Relaxed structures from a DFT study of N on P's site at the In core of the 30° Shockley partial in InP (F-43m)

They can include metastable forms and reference structures, such as a clean host or a free molecule. Learned potentials proposed many of the starting structures, and made any amorphous part.

The defect in the dipole's cell (In288NP287, charge +3, net moment 1 μB), relaxed in r2SCAN:
576
Lattice="22.3452 -20.4671 0.9988 21.172 20.4671 -0.9253 0 0 16.707" pbc="T T T"
P 13.005 9.787 -0.401
P 27.515 9.786 -0.254
In 15.43 10.638 -0.286
In 29.913 10.641 -0.343
P 15.457 13.212 -0.278
P 17.897 6.393 -0.224
P 25.148 6.378 -0.185
In 20.315 7.231 -0.185
In 27.543 7.239 -0.245
P 20.285 9.787 -0.21
In 22.698 10.631 -0.202
P 22.699 13.187 -0.171
In 17.889 14.042 -0.189
In 25.106 14.038 -0.203
P 22.818 2.97 -0.092
In 17.973 3.84 -0.147
In 25.213 3.828 -0.108
P 17.954 16.606 -0.11
P 25.127 16.592 -0.125
In 20.384 17.473 -0.078
In 15.864 0.446 0.041
In 22.952 0.419 0.043
P 13.525 -0.475 0.142
In 20.707 -2.979 0.177
In 13.551 -3.029 0.292
In 27.994 -2.995 0.267
P 30.524 -7.235 0.404
P 32.977 -3.756 0.41
In 11.179 -6.559 0.48
In 32.942 -6.355 0.5
P 11.229 -4.046 0.492
P 8.743 -7.288 0.616
In 6.347 -3.01 0.733
In 35.42 -2.971 0.829
P 6.385 -0.447 0.865
In 4.052 0.467 0.979
P 42.917 -0.431 1.068
In 40.527 0.438 1.118
P 35.634 -0.416 1.202
P 4.397 3.001 1.235
In 6.853 3.828 1.301
P 6.915 6.386 1.42
In 35.945 3.925 1.509
P 35.973 6.462 1.541
P 9.971 -0.635 1.63
P 33.532 3.144 1.62
In 9.355 7.195 1.619
P 11.892 2.923 1.72
In 31.162 7.256 1.681
P 31.147 9.803 1.715
In 11.791 10.653 1.67
In 14.305 3.825 1.85
P 14.245 6.384 1.768
P 28.772 6.398 1.832
P 16.651 9.794 1.814
In 26.311 10.633 1.844
In 28.852 3.854 1.886
P 21.53 6.381 1.912
In 16.668 7.232 1.852
In 23.937 7.23 1.905
P 23.906 9.783 1.885
In 19.073 10.633 1.876
P 19.089 13.194 1.903
P 26.306 13.186 1.873
In 21.507 14.045 1.925
P 19.192 2.981 1.965
P 26.462 2.976 1.968
In 21.602 3.827 1.987
P 21.56 16.605 2.007
In 23.975 17.469 1.989
P 31.306 -0.454 2.112
P 24.182 -0.439 2.137
In 12.243 0.411 2.144
In 19.358 0.432 2.146
In 26.567 0.427 2.124
In 33.542 0.68 2.134
P 19.477 -17.472 2.244
In 21.907 -16.615 2.219
P 16.958 -0.421 2.19
P 21.993 -14.06 2.321
In 24.415 -13.212 2.334
In 21.998 -6.387 2.343
P 21.934 -3.832 2.271
In 17.107 -2.973 2.301
In 24.343 -2.992 2.286
In 17.208 -13.168 2.388
P 24.439 -10.652 2.37
P 17.205 -10.623 2.419
In 19.616 -9.781 2.371
In 26.861 -9.814 2.42
P 26.854 -7.251 2.394
P 19.587 -7.228 2.357
In 14.756 -6.394 2.443
P 14.713 -3.84 2.407
P 29.236 -3.845 2.382
In 31.653 -2.994 2.441
In 29.274 -6.413 2.474
In 9.962 -3.099 2.474
P 31.723 -10.693 2.566
In 12.376 -9.803 2.563
P 12.359 -7.26 2.604
P 34.162 -7.231 2.61
In 7.537 -6.439 2.715
In 36.597 -6.421 2.813
P 7.559 -3.889 2.772
In 7.814 0.427 2.799
P 36.662 -3.852 2.892
In 39.11 -3.017 2.991
P 2.955 -0.437 3.084
In 0.569 0.439 3.129
P 39.354 -0.461 3.201
In 36.998 0.422 3.259
P 8.127 2.926 3.376
P 37.105 2.983 3.547
In 34.786 7.296 3.649
In 10.588 3.719 3.747
P 10.58 6.305 3.731
In 32.349 3.995 3.763
P 32.364 6.509 3.786
In 12.998 7.204 3.839
P 13.004 9.781 3.777
In 29.938 10.642 3.822
In 27.561 7.245 3.93
P 27.533 9.793 3.92
In 15.43 10.625 3.898
P 15.457 13.194 3.912
P 15.533 2.975 3.977
P 30.029 2.982 3.987
In 17.96 3.824 4.038
P 17.89 6.383 3.956
P 25.164 6.382 3.99
In 20.309 7.227 3.994
P 20.286 9.786 3.969
In 22.701 10.636 3.977
P 22.712 13.197 4.006
In 17.884 14.033 3.995
In 25.124 14.054 3.975
P 22.84 2.976 4.079
In 25.239 3.83 4.055
P 17.946 16.596 4.084
P 25.184 16.615 4.052
In 20.37 17.461 4.107
P 27.745 -0.459 4.241
P 20.597 -0.429 4.224
In 15.668 0.43 4.241
In 22.988 0.426 4.221
In 30.102 0.425 4.199
P 23.104 -17.471 4.307
In 25.536 -16.615 4.325
In 18.335 -16.602 4.37
P 25.618 -14.058 4.426
In 20.805 -13.195 4.419
P 23.208 -7.239 4.439
In 18.384 -6.382 4.448
P 18.325 -3.831 4.383
P 25.566 -3.848 4.393
In 20.725 -2.981 4.355
In 27.978 -3.009 4.443
P 13.227 -0.431 4.369
P 18.392 -14.049 4.459
In 28.046 -13.219 4.499
P 28.083 -10.654 4.519
P 20.814 -10.64 4.457
In 16.009 -9.78 4.519
In 23.23 -9.797 4.456
P 15.98 -7.235 4.515
In 25.626 -6.407 4.471
In 13.478 -2.98 4.474
P 13.608 -10.64 4.614
In 30.511 -9.818 4.635
P 30.525 -7.239 4.579
P 32.981 -3.761 4.57
In 11.116 -6.351 4.666
In 32.944 -6.358 4.673
P 11.059 -3.763 4.684
P 8.742 -7.273 4.789
In 6.432 -3.004 4.904
In 35.44 -3.013 4.977
P 6.721 -0.442 4.993
In 4.274 0.426 5.127
P 35.787 -0.468 5.346
P 42.879 -0.446 5.266
In 40.507 0.44 5.323
In 33.558 0.681 5.32
P 4.424 2.981 5.402
In 6.87 3.81 5.459
In 35.97 3.934 5.645
P 6.924 6.374 5.584
P 35.985 6.467 5.724
In 9.358 7.193 5.789
In 11.79 10.653 5.846
P 11.841 2.888 5.927
P 33.564 3.144 5.851
In 31.149 7.293 5.901
P 31.143 9.829 5.911
In 14.275 3.795 6.038
P 14.23 6.361 5.95
P 28.769 6.398 6.018
In 16.657 7.219 6.032
P 16.646 9.784 5.998
In 26.316 10.624 6.018
P 19.208 2.984 6.138
In 28.815 3.852 6.066
P 21.536 6.38 6.087
In 23.945 7.224 6.078
P 23.909 9.778 6.06
In 19.07 10.627 6.054
P 19.09 13.19 6.083
P 26.303 13.175 6.053
In 21.508 14.045 6.1
P 26.438 2.97 6.161
In 21.621 3.827 6.161
P 21.565 16.605 6.182
In 23.979 17.478 6.15
P 16.979 -0.428 6.289
P 24.178 -0.441 6.335
P 31.46 -0.4 6.268
In 19.373 0.434 6.284
In 26.563 0.421 6.322
P 19.509 -17.474 6.449
In 21.927 -16.608 6.412
P 21.998 -14.053 6.502
In 24.415 -13.198 6.514
P 24.443 -10.641 6.547
P 19.586 -7.226 6.542
In 21.998 -6.387 6.525
P 14.715 -3.847 6.533
P 21.932 -3.832 6.458
In 17.108 -2.979 6.458
In 24.341 -2.994 6.468
In 17.222 -13.165 6.559
P 17.208 -10.62 6.603
In 19.619 -9.778 6.552
In 26.866 -9.805 6.6
P 26.862 -7.241 6.57
In 14.763 -6.398 6.601
In 29.284 -6.401 6.646
P 29.256 -3.829 6.55
In 31.673 -2.956 6.593
In 12.105 0.404 6.564
P 31.723 -10.695 6.741
In 12.381 -9.807 6.694
P 12.364 -7.266 6.693
P 34.159 -7.231 6.787
In 7.536 -6.466 6.902
In 9.927 -3.1 6.914
In 36.595 -6.424 6.996
P 7.531 -3.917 6.992
P 36.652 -3.852 7.077
In 39.097 -3.009 7.175
P 2.983 -0.426 7.184
In 7.675 0.444 7.225
In 0.589 0.44 7.267
P 39.306 -0.448 7.401
In 36.953 0.484 7.453
P 8.083 2.964 7.576
P 9.929 -0.627 7.738
P 37.1 3.02 7.723
In 34.782 7.317 7.823
In 10.557 3.74 7.942
P 10.571 6.321 7.91
In 32.361 3.932 7.995
P 32.381 6.463 7.973
In 12.994 7.21 8.016
P 13.003 9.788 7.955
In 29.924 10.622 8.023
P 15.562 2.98 8.148
P 17.898 6.393 8.131
In 27.554 7.23 8.115
P 20.286 9.786 8.145
P 27.522 9.778 8.103
In 15.429 10.634 8.079
P 15.456 13.207 8.1
In 25.107 14.036 8.15
P 30.021 3.004 8.174
In 17.975 3.841 8.206
P 25.156 6.376 8.174
In 20.316 7.23 8.168
In 22.7 10.63 8.15
P 22.7 13.186 8.183
In 17.886 14.042 8.172
P 25.128 16.59 8.23
In 30.183 0.467 8.326
P 22.838 2.973 8.267
In 25.24 3.825 8.253
P 17.949 16.608 8.262
In 20.38 17.473 8.284
P 20.555 -0.423 8.409
P 27.821 -0.448 8.406
In 15.863 0.446 8.395
In 22.959 0.421 8.406
P 23.115 -17.472 8.495
In 25.548 -16.617 8.494
In 20.71 -2.975 8.533
P 13.524 -0.476 8.495
In 18.345 -16.597 8.555
P 25.622 -14.06 8.596
P 18.395 -14.045 8.637
In 20.809 -13.192 8.599
P 20.82 -10.638 8.635
In 23.235 -9.793 8.635
P 23.217 -7.236 8.616
In 18.371 -6.376 8.628
In 25.634 -6.4 8.646
P 18.304 -3.821 8.563
P 25.581 -3.839 8.568
In 13.551 -3.03 8.646
In 27.995 -3.003 8.611
In 28.054 -13.23 8.668
P 28.085 -10.662 8.695
In 15.995 -9.772 8.695
P 15.961 -7.222 8.696
P 32.963 -3.762 8.741
P 13.582 -10.607 8.791
In 30.511 -9.821 8.812
P 30.521 -7.241 8.755
In 11.179 -6.561 8.833
In 32.939 -6.36 8.848
P 11.229 -4.048 8.845
P 8.747 -7.303 8.974
In 6.348 -3.012 9.084
In 35.413 -3.018 9.154
P 6.386 -0.448 9.221
In 4.053 0.467 9.338
P 42.912 -0.431 9.439
P 35.708 -0.45 9.506
In 40.522 0.441 9.497
P 4.398 3.002 9.592
In 6.854 3.83 9.656
In 35.976 3.938 9.833
P 6.916 6.387 9.775
P 35.978 6.47 9.895
P 9.972 -0.635 9.982
In 33.555 0.674 9.984
In 9.356 7.197 9.975
In 11.791 10.658 10.025
P 11.892 2.923 10.072
P 33.565 3.155 10.147
P 14.245 6.385 10.122
In 31.171 7.246 10.093
P 31.152 9.794 10.099
In 14.304 3.826 10.202
P 28.776 6.398 10.205
In 16.668 7.232 10.207
P 16.652 9.794 10.175
P 23.907 9.783 10.238
In 19.074 10.634 10.231
In 26.312 10.632 10.195
P 26.308 13.184 10.224
P 19.193 2.981 10.317
In 21.603 3.827 10.337
In 28.861 3.858 10.29
P 21.53 6.381 10.265
In 23.937 7.23 10.257
P 19.091 13.195 10.26
In 21.508 14.045 10.279
In 23.976 17.47 10.343
P 26.475 2.975 10.352
P 21.561 16.605 10.365
P 16.956 -0.421 10.545
P 24.208 -0.435 10.495
P 31.388 -0.431 10.485
In 12.243 0.412 10.497
In 19.357 0.433 10.501
In 26.601 0.425 10.48
In 21.914 -16.613 10.597
P 21.941 -3.828 10.626
In 24.351 -2.989 10.642
P 19.484 -17.471 10.651
P 21.995 -14.057 10.682
In 17.217 -13.164 10.733
In 24.418 -13.209 10.691
P 24.442 -10.649 10.726
In 19.619 -9.778 10.723
P 19.59 -7.225 10.711
P 26.859 -7.244 10.748
In 22.002 -6.383 10.697
P 29.245 -3.834 10.731
In 17.107 -2.973 10.656
P 17.207 -10.62 10.77
In 26.864 -9.81 10.775
In 14.756 -6.395 10.798
In 29.28 -6.407 10.824
P 14.713 -3.841 10.761
In 9.963 -3.099 10.827
In 31.666 -2.995 10.782
P 31.723 -10.689 10.923
In 12.378 -9.805 10.913
P 12.36 -7.262 10.958
P 34.156 -7.222 10.966
In 7.537 -6.439 11.064
P 7.561 -3.889 11.124
In 36.586 -6.398 11.18
In 7.818 0.428 11.151
P 36.627 -3.814 11.27
In 39.082 -3.003 11.348
P 2.953 -0.437 11.442
In 0.566 0.44 11.493
P 39.276 -0.438 11.564
In 36.934 0.509 11.628
P 8.131 2.928 11.728
P 37.017 3.039 11.957
In 34.785 7.3 12.007
In 10.591 3.721 12.1
P 10.582 6.307 12.085
P 13.005 9.786 12.131
P 32.395 6.431 12.188
In 13 7.208 12.192
In 29.93 10.658 12.181
P 15.531 2.974 12.328
P 17.89 6.381 12.308
P 25.157 6.384 12.345
In 20.308 7.227 12.345
In 27.552 7.25 12.291
P 20.287 9.785 12.321
P 27.529 9.799 12.276
In 15.428 10.637 12.253
In 22.7 10.637 12.328
P 15.453 13.21 12.27
In 17.882 14.043 12.347
In 25.125 14.054 12.326
P 22.83 2.974 12.433
P 30.085 3.014 12.405
In 17.957 3.823 12.388
In 25.223 3.834 12.413
In 32.466 3.906 12.403
P 22.715 13.196 12.358
P 17.935 16.609 12.433
P 25.187 16.615 12.404
In 20.364 17.465 12.459
P 20.599 -0.431 12.575
P 27.805 -0.446 12.597
In 15.665 0.43 12.594
In 22.99 0.425 12.569
In 30.155 0.478 12.564
P 23.112 -17.472 12.676
In 25.542 -16.612 12.685
P 18.325 -3.833 12.737
P 25.583 -3.837 12.749
In 20.726 -2.983 12.709
P 13.225 -0.431 12.722
In 18.288 -16.594 12.755
P 25.62 -14.056 12.783
P 18.379 -14.045 12.816
In 20.798 -13.195 12.776
P 20.811 -10.639 12.812
In 23.229 -9.794 12.811
P 23.214 -7.235 12.794
In 18.383 -6.386 12.803
In 25.633 -6.399 12.826
In 13.478 -2.98 12.827
In 27.999 -3.001 12.799
In 28.048 -13.215 12.855
P 28.084 -10.65 12.875
In 16.009 -9.786 12.873
P 15.979 -7.24 12.869
P 30.523 -7.23 12.935
P 32.956 -3.752 12.929
P 13.605 -10.64 12.968
In 30.511 -9.812 12.991
In 32.941 -6.355 13.032
In 11.116 -6.349 13.019
P 11.059 -3.762 13.038
P 8.739 -7.261 13.144
In 6.434 -3.001 13.254
In 35.375 -2.935 13.341
P 6.725 -0.44 13.344
In 4.28 0.427 13.478
P 42.846 -0.439 13.619
P 35.602 -0.324 13.685
In 40.468 0.445 13.677
P 4.434 2.981 13.756
In 6.878 3.813 13.813
P 6.928 6.377 13.937
In 35.687 3.878 14.046
P 35.925 6.415 14.087
In 9.361 7.198 14.142
In 33.538 1.024 14.215
N 33.557 3.166 14.218
In 31.15 7.305 14.25
In 11.794 10.66 14.2
P 11.842 2.889 14.28
P 14.231 6.361 14.303
P 16.648 9.784 14.346
P 31.139 9.837 14.261
In 14.276 3.795 14.391
P 21.53 6.38 14.439
P 28.767 6.406 14.371
In 16.657 7.219 14.383
In 23.936 7.228 14.431
P 23.904 9.781 14.413
In 19.071 10.629 14.405
In 26.308 10.63 14.371
P 19.092 13.191 14.43
P 26.3 13.18 14.407
P 19.198 2.981 14.489
P 26.423 2.97 14.513
In 21.607 3.828 14.511
In 28.79 3.859 14.451
In 21.51 14.045 14.45
P 21.567 16.606 14.528
In 23.982 17.478 14.5
P 16.976 -0.43 14.641
In 19.37 0.431 14.634
P 24.181 -0.443 14.679
P 31.468 -0.329 14.674
In 26.567 0.422 14.664
P 19.489 -17.472 14.809
In 21.914 -16.605 14.768
P 21.932 -3.838 14.811
In 17.106 -2.981 14.811
In 24.342 -2.996 14.821
P 21.993 -14.051 14.856
In 17.18 -13.209 14.917
In 24.414 -13.194 14.868
P 24.446 -10.636 14.901
In 19.601 -9.797 14.905
P 19.579 -7.241 14.895
P 26.874 -7.226 14.925
In 21.992 -6.395 14.878
P 14.714 -3.849 14.886
P 29.283 -3.79 14.915
In 12.106 0.405 14.918
P 17.186 -10.653 14.957
In 12.379 -9.805 15.048
In 26.87 -9.794 14.954
P 12.363 -7.265 15.046
In 14.762 -6.4 14.955
In 29.297 -6.375 15.006
In 31.712 -2.929 14.983
P 31.726 -10.689 15.095
P 34.159 -7.223 15.142
In 7.531 -6.453 15.254
In 36.585 -6.381 15.341
P 7.529 -3.907 15.345
In 9.927 -3.098 15.267
P 36.622 -3.795 15.42
In 39.081 -2.998 15.524
P 2.982 -0.425 15.53
In 0.588 0.44 15.607
In 7.677 0.445 15.578
P 39.247 -0.434 15.751
In 36.883 0.482 15.845
P 8.086 2.964 15.93
P 9.931 -0.626 16.093
P 36.997 3.025 16.053
In 32.486 3.875 16.091
In 34.77 7.327 16.183
In 10.559 3.741 16.296
P 10.573 6.321 16.263
P 32.393 6.416 16.277
In 12.996 7.21 16.369
P 15.56 2.979 16.502
P 30.092 3.028 16.485
In 30.137 0.498 16.712
P 23.121 -17.473 16.836
In 25.552 -16.615 16.842
P 20.55 -0.427 16.757
P 27.79 -0.442 16.761
In 18.269 -16.6 16.882
P 25.624 -14.058 16.947
P 18.301 -3.825 16.915
P 25.581 -3.839 16.922
P 18.375 -14.052 16.992
In 20.794 -13.199 16.95
In 28.056 -13.228 17.02
P 28.086 -10.66 17.047
P 20.812 -10.644 16.987
In 15.994 -9.777 17.05
In 23.229 -9.797 16.988
P 15.96 -7.227 17.049
P 23.215 -7.239 16.969
In 18.369 -6.38 16.98
In 25.632 -6.4 17.001
P 13.579 -10.602 17.147
In 30.512 -9.817 17.164
